Q: What does TM give for tetragonal Zr$_5$Se$_4$ (I4/m, no. 87)?
A: The density of states within about 0.2 eV of the Fermi level is 0.638 states/eV per atom.

Task: estimate the PBEsol result for tetragonal Ni$_4$RhAl$_5$ (P4/mmm, no. 123).
Answer: density of states within about 0.2 eV of the Fermi level 0.382 states/eV per atom

Task: estimate the PBEsol result for orthorhombic Y$_4$Ga$_3$Sn (Pmm2, no. 25).
Answer: density of states within about 0.2 eV of the Fermi level 0.771 states/eV per atom

Q: What does WC give for trigonal Co$_2$Al$_3$ (P-3m1, no. 164) ((11-20) in-plane biaxial strain of -1%)?
A: The density of states within about 0.2 eV of the Fermi level is 0.768 states/eV per atom.

Task: estimate the PBEsol result for tetragonal VW$_7$ (P4/mmm, no. 123).
Answer: density of states within about 0.2 eV of the Fermi level 0.382 states/eV per atom, shear modulus (Hill average) 147.3 GPa, Young's modulus (Hill average) 381.5 GPa, elastic constant C11 496.5 GPa, elastic constant C12 235.4 GPa and elastic constant C13 197.3 GPa

Task: estimate the HSEsol result for tetragonal Fe$_4$Ir$_2$GaSn (P-4m2, no. 115) (lattice fixed to that of Fe$_4$Ir$_2$GaGe).
Answer: density of states within about 0.2 eV of the Fermi level 0.266 states/eV per atom, spin polarisation near the Fermi level 5.35 % and largest spin moment on one atom 3.274 μB

Task: estimate the HSE06 result for tetragonal MnCo$_2$Mg$_3$ (P4/mmm, no. 123).
Answer: density of states within about 0.2 eV of the Fermi level 0.306 states/eV per atom, spin polarisation near the Fermi level -20.17 %, elastic constant C33 98.56 GPa, elastic constant C44 35.11 GPa and largest spin moment on one atom 4.526 μB

Task: estimate the LDA result for orthorhombic Ni$_3$Zn$_3$Ga$_2$ (Pmmm, no. 47).
Answer: density of states within about 0.2 eV of the Fermi level 0.437 states/eV per atom

Q: What does PBEsol give for tetragonal TiMo$_2$SiN$_2$ (P4mm, no. 99) (lattice fixed to that of CrMo$_2$SiN$_2$)?
A: The density of states within about 0.2 eV of the Fermi level is 0.843 states/eV per atom.

Q: What does MGGAC give for Y4FeRuCo2 (Pm)?
A: The density of states within about 0.2 eV of the Fermi level is 0.825 states/eV per atom, the spin polarisation near the Fermi level is -34.05 % and the largest spin moment on one atom is 2.340 μB.

Q: What does mBEEF give for hexagonal Ti$_2$Te (P6$_3$/mmc, no. 194)?
A: The density of states within about 0.2 eV of the Fermi level is 0.707 states/eV per atom.

Task: estimate the HSE06 result for BaNi2Si (P63/mmc).
Answer: density of states within about 0.2 eV of the Fermi level 0.591 states/eV per atom

Task: estimate the OFR2 result for tetragonal WNi$_4$ (I4/m, no. 87) ((110) in-plane biaxial strain of -3%).
Answer: density of states within about 0.2 eV of the Fermi level 0.852 states/eV per atom

Q: What does PBEsol give for tetragonal Sc$_3$ZrNi$_2$ (P4/mmm, no. 123) (lattice fixed to that of Sc$_3$ZrPd$_2$)?
A: The density of states within about 0.2 eV of the Fermi level is 1.081 states/eV per atom.

Q: What does HSE06 give for cubic Cd$_3$GeO (Pm-3m, no. 221) (lattice fixed to that of Ca$_3$GeO)?
A: The density of states within about 0.2 eV of the Fermi level is 0.316 states/eV per atom.

Q: What does PBEsol give for tetragonal Hf$_2$Ir$_2$CoNiAl$_2$ (P-4m2, no. 115) (ε_[100] = -1%, uniaxial)?
A: The density of states within about 0.2 eV of the Fermi level is 0.507 states/eV per atom, the spin polarisation near the Fermi level is 15.26 %, the largest spin moment on one atom is 0.979 μB, the energy relative to the unstrained cell is 0.940 meV/atom and the uniaxial stress, positive in tension is -1.964 GPa.

Q: What does WC give for Ca2TaO3 (Immm) (at 16 GPa)?
A: The density of states within about 0.2 eV of the Fermi level is 0.345 states/eV per atom.

Q: What does LDA give for tetragonal Ti$_2$Fe$_2$In (P4/mbm, no. 127)?
A: The density of states within about 0.2 eV of the Fermi level is 0.946 states/eV per atom, the spin polarisation near the Fermi level is -19.29 % and the largest spin moment on one atom is 1.464 μB.

Task: estimate the r²SCAN result for tetragonal PdAuSb$_4$ (P4/mmm, no. 123).
Answer: density of states within about 0.2 eV of the Fermi level 0.344 states/eV per atom, shear modulus (Hill average) 10.11 GPa, Young's modulus (Hill average) 29.18 GPa, elastic constant C11 97.89 GPa, elastic constant C12 87.32 GPa and elastic constant C13 71.57 GPa

Task: estimate the HSE06 result for Mo (Im-3m) (-1.2% uniaxial strain along [001]).
Answer: density of states within about 0.2 eV of the Fermi level 0.427 states/eV per atom and mean Fermi velocity 10.21 10⁵ m/s

Task: estimate the rev-vdW-DF2 result for rhombohedral SnNS$_3$ (R-3, no. 148) (ε_[11-20] = -1.2%, uniaxial).
Answer: density of states within about 0.2 eV of the Fermi level 0.247 states/eV per atom, energy relative to the unstrained cell 0.148 meV/atom and uniaxial stress, positive in tension -0.195 GPa

Task: estimate the r²SCAN result for cubic TiRh$_7$ (Fm-3m, no. 225) ((110) in-plane biaxial strain of -1%) (remark: doubtful: the k-mesh, or the interpolation on it, may be too coarse).
Answer: density of states within about 0.2 eV of the Fermi level 0.821 states/eV per atom

Q: What does LDA give for tetragonal Pt$_2$NiAl$_3$ (P4/mmm, no. 123)?
A: The density of states within about 0.2 eV of the Fermi level is 0.347 states/eV per atom.

Task: estimate the LAK result for orthorhombic La$_2$Ni$_2$Au (Cmmm, no. 65).
Answer: density of states within about 0.2 eV of the Fermi level 0.769 states/eV per atom